Calculated properties

Crystal; Symmetry; System; Theory; Result
Cu2ZnGeTe2S2; C2; hole transport; HSE06+SOC; "highest power factor over relaxation time (300 K) 9.9 ×10¹⁰ W/(m K² s); highest power factor over relaxation time (600 K) 36 ×10¹⁰ W/(m K² s); highest power factor over relaxation time (900 K) 63 ×10¹⁰ W/(m K² s)"
ordered SrTe0.8Se0.2; I4/mmm; hole transport; HSE06+SOC; "Seebeck coefficient at 300 K (doping 1e+18 per cm³) 425 μV/K; Seebeck coefficient at 300 K (doping 1e+19 per cm³) 238 μV/K; Seebeck coefficient at 300 K (doping 1e+20 per cm³) 93 μV/K; Seebeck coefficient at 300 K (doping 1e+21 per cm³) 27 μV/K"